Calculated properties

Task: estimate the r2SCAN result for orthorhombic AuHf23O48 (space group Imm2).
Answer: volume per atom 11.2 A^3/atom

Task: estimate the r2SCAN result for tetragonal Ba2YAgO3Te (space group P4/nmm).
Answer: volume per atom 21.5 A^3/atom